Compound & Space group & Theory & Remark & ΔE$_{mix}$ vs. C2/m Ca$_2$MnBiO$_6$ and C2/m Sr$_2$MnBiO$_6$ [meV atom⁻¹] \\
\hline
SrCaMnBiO6 & Cm, monoclinic & AM05 & doubtful: it includes the strain energy of another functional's geometry & 5.245 \\